First-principles data

| Formula | Symmetry | Case | Method | Remark | Result |
|---|---|---|---|---|---|
| Al(111) (clean surface) | - | ordered monolayer of the carboxylic acid C12H22O2 (R-COOH → RCOO* + ½ H2, R = undec-10-enyl), molecules packed at 4.15 per nm², 2 to a cell | r2SCAN+rVV10 on rev-vdW-DF2 geometries | not checked against measurements | φ (uncoated substrate) 4.15 eV |
| bare tetragonal SrTiO3(001), TiO2-ended | - | recoil ejection of Sr from the surface, single trajectory, Sr bonded to 12 O atoms of the slab and 1.85 Å lower than the highest atom, given 21.69 eV of kinetic energy along the outward normal, 1.21 nm² supercell, T = 0 K | r2SCAN molecular dynamics | - | E_kin,⊥ of the Sr atom at 61.48 fs 13.59 eV; E_kin,⊥ of the Sr atom at 69.83 fs 12.37 eV; E_kin,⊥ of the Sr atom at 80.58 fs 10.10 eV; E_kin,⊥ of the Sr atom at 90.57 fs 7.88 eV; E_kin,⊥ of the Sr atom at 104.59 fs 5.39 eV; E_kin,⊥ of the Sr atom at 121.5 fs 3.66 eV |
| the aqueous equilibrium [B(OH)4]⁻ + C6H8O7 ⇌ [B(C6H5O7)(OH)]⁻ + 3 H2O | - | ligand, in any protonation state: citrate | r2SCAN-D4/SMD//B3LYP-D4 with no outer waters | not checked against measurements, and ωB97M-V/SMD's mean absolute error on binding constants is 9.3 log units | log K at 25 °C 15.1 |
| SiH₃N(CH₃)₂* → N(CH₃)₂* + SiH₃* on the (100) face of CoSi, Co/Si-terminated, with 4.3 PF₃ nm⁻² preadsorbed | - | 1.17 nm² of surface per periodic cell | r2SCAN+rVV10//rev-vdW-DF2 | the same calculation in rev-vdW-DF2 missed its lab check on clean surfaces' barriers; only an estimate, as no saddle converged; the slab's lower magnetic state isn't used | apparent activation energy relative to the gas-phase reactant 0.48 eV; change in apparent activation energy relative to the clean surface, both measured from the gas phase 1.71 eV |
| indium zinc oxide (amorphous, 2 In per 1 Zn) | - | In atom (neighbours O at 2.09, 2.13 and 2.15 Å; H at 2.02 Å; nearest metal Zn at 2.96 Å; 1.73 Å from the defect) with the most spin in its sphere at an O vacancy with one H 2.7 Å away (charge 0; as H on metal; the missing O was bonded to 3 In; the metals nearest to the vacant site are In at 1.7 Å, Zn at 2.4 Å, In at 2.5 Å, Zn at 2.5 Å and Zn at 3.2 Å) | HSE06 on r2SCAN geometries | not checked against measurements; a learned potential made the glass; the structure isn't a minimum in HSE06; it may ionize in a larger cell; this method's Ga and In couplings were 30 to 70% too small in two measured radicals; the isotropic part lacks core polarization; this form is never the stable one in HSE06 | ¹¹⁵In isotropic hyperfine coupling constant 3493 MHz; ¹¹⁵In A-tensor principal value (smallest by absolute value) 3375 MHz; intermediate-magnitude principal value of the ¹¹⁵In hyperfine tensor 3385 MHz; ¹¹⁵In A-tensor principal value (largest by absolute value) 3719 MHz |
| SnO₂ (P42/mnm) at a substitutional Br doping level of 5.7×10²⁰/cm³ (1.04% of O positions) | - | periodically arranged neutral dopants, cell fixed to the undoped r2SCAN one, site point group mm2, spin-orbit interaction omitted | TASK on r2SCAN geometries | not checked against measurements; another form is close in energy, and other methods may prefer it | Ω_cell × rms electron–dopant matrix element M_kk′ for k and k′ 0.57 Å⁻¹ apart at 1.07 eV from the band edge 100 eV Å³ |
| aluminium nitride | - | Ti atom occupying an Al lattice site next to an interstitial H atom, spin-polarized, total moment 0 μB at charge state +2 and 1 μB at charge state +1, not the lowest-energy structure but a metastable one at charge state +2 | DFT-HSE06 | one charge is never the lowest (negative U); the pair isn't bound at some charges | ΔQ in the one-dimensional configuration coordinate diagram (+2/+1) 1.23 amu^½ Å; maximum atomic displacement between charge states +2 and +1 0.11 Å |
| MgSe₂Zn | P4̄m2 | Ca atom occupying a Zn lattice site, alloy with ordered site occupancies, growth conditions best suited to forming the defect, μ_Ca − μ_Ca(elemental) = -4.58 eV, μ_Zn − μ_Zn(elemental) = -1.59 eV | r2SCAN+rVV10 with HSE06 band edges | not converged with the cell's size; not checked against measurements | defect formation energy at the valence band maximum (q = +2) 1.50 eV; defect formation energy at the valence band maximum (q = 0) 1.01 eV; midgap formation energy 1.01 eV |
| the reaction MoO2I2* → MoOI2* + O* on Mo(321) precovered with 16.2 B per nm² | - | 1.11 nm² cell | RPBE//rev-vdW-DF2 | it may split as it lands; the saddle has no imaginary mode on a rigid slab; the surface itself rearranges; the search may have missed a lower arrangement of the layer | E_TS − E_IS, with the adsorbed reactant as initial state 0.72 eV |
| MFM capacitor at V = 0 (film: Pca21 Hf₀.₅Zr₀.₅O₂ (001), both electrodes: Ni (111)) | - | film of 8 cation layers, cation-ordered alloy, lattice-matched fcc Ni, sharp interfaces and one domain, cubic fluorite as the P = 0 reference, at the interface from which the polarization points into the film | r2SCAN+rVV10 | not checked against measurements | areal density of contacts between hafnium in the film and nickel in the electrode 12.6 per nm²; shortest distance from a film hafnium atom to an electrode nickel atom 2.76 Å; average contact length d_avg from hafnium in the film to nickel in the electrode 3.25 Å |
| α-Al2O3 | R-3c | Ca on Al's site, charge 0, spin 1/2, about C1 symmetry, nucleus: Al with 6 O at 1.85 to 1.97 Å, 2.85 Å from the atom with the most spin | DFT-HSE06 | the isotropic part lacks core polarization | isotropic ²⁷Al HFCC -10.8 MHz; ²⁷Al anisotropic hyperfine constant b (A∥ = a + 2b) 0.73 MHz |
| diamond-cubic Ge | Fd-3m | Mg on Ge's site, at the measured lattice, charge -1, spin 1/2, about Cs symmetry | DD-PBE0 on HSE06 geometries | not fully relaxed; probably depends on the cell's size; sensitive to the k-mesh | total spin population on the Ge atoms 0.94 electrons; total spin population on the Mg atoms 0.06 electrons |
| gas-phase reaction AlH2Me → AlH2 + Me | - | - | a collision-limit estimate on CCSD(T)//PBE0-D3(BJ) | not checked against measurements | log10 k_∞ (s⁻¹), upper bound, 200 °C -20.4; log10 k_∞ (s⁻¹), upper bound, 300 °C -13.8; log10 k_∞ (s⁻¹), upper bound, 400 °C -9.2 |
| Co-decorated Σ3(112)/[11̄0] STGB in fcc-Ir | - | replacing Ir, 5.52 solute atoms per nm² | DFT-PBEsol | - | local magnetic moment on the Co solute 1.41 Bohr magnetons |
| indium gallium oxide (amorphous, 3 In per 1 Ga) | - | O atom (of a hydroxyl; neighbours In at 2.18 Å (which has 6 O), In at 2.20 Å (6 O), In at 2.24 Å (6 O); H at 1.022 Å; 1.02 Å from the defect) at interstitial H (charge +1; as a hydroxyl; nearest metals In at 2.4 Å, In at 2.4 Å, In at 2.8 Å, In at 2.9 Å and In at 2.9 Å), convolved with a 1 eV broadening function, energies calibrated on the observed peak of ZnO | r2SCAN with a full core hole | not checked against measurements; a learned potential made the glass | O K-edge σ_abs at peak 1 of 2 0.80 Mb; X-ray absorption cross-section σ at the 2nd of 2 O K-edge peaks 1.46 Mb |
| GaSe multilayer (N = 4) with stacking sequence (AbbA)(BaaB)(AbbA)(BaaB) | - | bottom-up stacking notation, uppercase anions | HSE06 on r2SCAN+rVV10 geometries | not checked against measurements | VB maximum at 0.08 of the Γ-to-M segment (upper vacuum level set to zero) -5.739 eV; fraction of the VBM probability density in layer 1 from the bottom 14 %; fraction of the VBM probability density in layer 2 from the bottom 36 %; fraction of the VBM probability density in layer 3 from the bottom 36 %; fraction of the VBM probability density in layer 4 from the bottom 14 %; zone-center conduction-band minimum (CBM) measured from the upper-surface vacuum level -3.602 eV |
| Cl at an interstitial site in amorphous In-Ga-Zn oxide (In:Ga:Zn = 1:1:4 at. ratio) | - | at a site where it rests at charge -1 as a chloride ion, with Cl bonded to Zn at 2.45 Å, Zn at 2.49 Å, Zn at 2.65 Å, Zn at 2.76 Å, Fermi level at the conduction band minimum, against ½Cl2 | HISS | a learned potential made the glass; not checked against measurements; one site in one model; includes a lasting rearrangement of the glass | E^f (q = -1) -1.53 eV |
| peracetic acid/HF-mediated oxidation of the Ge-Ge bond of GeH₂(OH)-GeH₃ (cluster model for Ge) in water | - | 3 extra explicit H2O, preassociated etchant at 1 mol/L, multistep oxidation | r2SCAN-D4/SMD//B3LYP-D4 | this method missed its lab check; ωB97M-V's barriers for Ge and SiGe are far above those from measured etch rates | free energy of activation ΔG_act (25 °C, max. rise from reactants or any prior minimum) 65.5 kJ mol⁻¹; base-10 logarithm of the per-bond Eyring rate in s⁻¹ at 25 °C and a pre-associated etchant concentration of 1 mol L⁻¹ 1.3 |
| rearranged form of amorphous HfO2 with F, then modified (O replaced by 2 F: 3.3 per nm²) | - | recoil ejection of HfF from the surface, HfF launched outward along the surface normal with 15.31 eV, all its atoms at one velocity, 1 Hf-O and 5 Hf-F surface bonds, Hf 2.21 Å below the highest atom, 1.19 nm² cell at 0 K, single run, the outgoing fragment being the kicked atoms with any ligands still hanging on, minus any that broke away | r2SCAN molecular dynamics | may be off, as the trajectory didn't conserve energy well; a learned potential made the glass | greatest force pulling the departing fragment back 6.52 eV/Å; rise of the departing fragment at the maximum attractive force 1.34 Å |
| (101̄0) face of beta-Si₃N₄ carrying 4.5 NH₂ and 4.5 NH groups per square nanometer | - | etch step (*N)2SiF2 + HF(g) → (*N)SiF3 + *NH (HF breaking the Si-N back bond, with a neighbouring group of the surface as the proton's relay; once the site has reacted with 1 HF), computational cell spanning 1.32 nm² in the surface plane | HSE06-D3(BJ)//r2SCAN+rVV10 | - | calculated initial thin-slab band gap including surface states 4.73 eV; slab valence band maximum (VBM) including surface states, relative to vacuum, before reaction -5.59 eV; E_LUMO (slab, before reaction, vs. vacuum) -0.86 eV; calculated thin-slab energy gap with the products still on the surface, taking surface states into account 4.57 eV |
| Al₂O₃/As-terminated GaAs(001) | - | As dangling bond (backed by two Ga and one Al) (charge +1; 1.0 Å into the GaAs from the interface; nearest its centre are As at 0.0 Å, As at 2.5 Å and Ga at 2.5 Å) in a stack | PBEsol on HSE06 geometries | atoms' shifts narrowly missed their lab check; one small model of the interface | initial-state contribution to the defect-induced As 3d binding-energy shift of an atom 0.0 Å from the defect's center 0.68 eV; initial-state contribution to the defect-induced As 3d binding-energy shift of an atom 2.5 Å from the defect's center 1.14 eV; initial-state contribution to the defect-induced Ga 2p binding-energy shift ΔE_B, averaged over 2 atoms at a distance of 2.5 Å from the defect center 0.24 eV; initial-state contribution to the defect-induced Al 2p binding-energy shift of an atom 2.8 Å from the defect's center 0.20 eV; initial-state contribution to the defect-induced O 1s binding-energy shift of an atom 3.2 Å from the defect's center 0.19 eV; initial-state contribution to the defect-induced O 1s binding-energy shift of an atom 3.3 Å from the defect's center 0.21 eV |
| polar orthorhombic Hf₀.₅Zr₀.₅O₂ (space group Pca2_1) with 3.12% of the cations replaced by La and 3.12% by P | - | cell relaxed to zero stress, single Hf₁₅Zr₁₅LaPO₆₄ SQS, all units switched together through Pbcm, oxygen penetrating the cation planes | DFT-r2SCAN | not checked against measurements | ferroelectric switching barrier 166.6 meV per formula unit; energy offset of the reversed-polarization state from the starting state, without dopant migration 11.8 meV per formula unit; half of the polarisation reversal 2P_s along the c-axis 74.6 μC/cm² |
| an extra Ir atom in amorphous sp²-bonded BN | - | charge +1, mean over cells' lowest sites | DFT-r2SCAN | this method missed its lab check; the glass is a bond-switching model; the guest binds to a flaw of the glass in some cells | separation of the iridium atom from its closest neighbor 1.98 Å |
| magnesium monoxide | - | interstitial H atom, spin magnetic moments of 0 and 1 μB in charge states +1 and 0, respectively | DD-r2SCAN | one charge is never the lowest (negative U); from an extrapolated curve; such values missed their lab check | E_rel (q = 0, from the q = +1 geometry) 3.25 eV |
| Co_5 cluster on the clean α-MoO₃(010) surface | - | most stable cluster geometry obtained, surface reaction not included | rev-vdW-DF2 | the same calculation in r2SCAN+rVV10 missed its lab check; an atom lies within the surface; may include a change of the surface itself; includes the cost of raising sunken adatoms to the surface; the flat form isn't level | reaction energy for cluster(N) → cluster(N−1) + isolated adatom, all adsorbed -0.29 eV |
| α-cristobalite SiO₂(101) with a single-silanol density of 4.9 nm⁻² | - | band of the O-H stretch of weakly hydrogen-bonded OH bonded to Si (the lower in wavenumber of 2 such; one mode per cell) at the reacting site before the step O-HfI3* + H2O → O-HfI2(OH)* + HI (earlier: HfI4 binds at O-H and loses I as HI), cell covering 1.6 square nanometres | DFT-PBEsol | not checked against measurements; rough, from few k-points | I_IR per cell (in-plane, x + y) 490 km/mol |
| amorphous In-Ga-Zn oxide (In:Ga:Zn = 1:3:2) | - | Ga atom (bonded to 4 O; 3.73 Å from the defect) at an O vacancy (charge 0; the missing O was bonded to 2 Ga and 1 Zn; nearest metals Ga at 1.5 Å, Ga at 1.5 Å, Zn at 2.0 Å, Ga at 2.9 Å and Zn at 3.5 Å) | LAK on r2SCAN geometries | such values missed their lab check; a learned potential made the glass | ⁷¹Ga QCC (C_Q) 7.8 MHz |
| Co at the Σ9 (221)[11̄0] symmetric tilt boundary in face-centred cubic Rh | - | replacing Rh, 1.15 solute atoms per nm² | DFT-PBEsol | - | local magnetic moment on the Co solute 1.54 Bohr magnetons |
| amorphous La2O3 | - | reaction La-O + H2O → La-OH + H-O of one molecule with one La-O bond, at one 2.39 Å bond picked for a low product, with the attacked La bonded to 6 O, and the leaving O to 3 La at angles of 105° and 106° to the bond | PBE0-D3(BJ) on r2SCAN+rVV10 geometries | a learned potential made the glass; the molecule falls apart with no barrier; the attacked bond doesn't fully break | calculated cell bandgap at the Γ point after the reaction 5.70 eV |
| near-interface C interstitial in nitrided SiO₂/4H-SiC on the polar faces | - | 0.6 Å into the amorphous SiO2 from interface 2, the C face, (000-1), of 4H-SiC against nitrided SiO2, bonded to 1 C + 1 O at charge +2, bonded to 1 C + 1 O + 1 Si at charge -2 | DFT-HSE06 | one site in one model; one charge is only metastable; includes a wider rearrangement of the stack; this method missed its lab check | vertical (+1 → 0) level relative to the valence band maximum of 4H-SiC 0.78 eV; structural relaxation energy after vertical charging, q = +1 to q = 0 0.80 eV; ΔQ = (Σ m_i ΔR_i²)^½ between charge states +1 and 0 1.3 amu^½ Å |
| solid Tm(C2H12B2N)3(thf) (C2H12B2N has SMILES [BH3-][N+]([BH3-])(C)C) | - | P21/c phase, molecular solid, 4 formula units in each primitive cell | rev-vdW-DF2 | this method missed its lab check on differences between like compounds; probably too high, as the crystal has no thermal expansion or disorder | sublimation entropy ΔS_sub at 298 K and 1 bar 247 J/(mol K) |
| reaction Al(acac)(CH3)* → Al(CH3)* + acac* on Al/Cu-terminated η2-CuAl(001) (axes b < c < a) | - | acac: acetylacetonate | harmonic transition-state theory on optB88-vdW//rev-vdW-DF2 | the same calculation in rev-vdW-DF2 missed its lab check on barriers | decadic logarithm of the forward rate coefficient in s⁻¹ at 200 °C -3.7; decadic logarithm of the forward rate coefficient in s⁻¹ at 300 °C -0.4; decadic logarithm of the forward rate coefficient in s⁻¹ at 400 °C 2.0; log10(k_rev/s⁻¹) at 300 °C, per site at unit coverages 8.1 |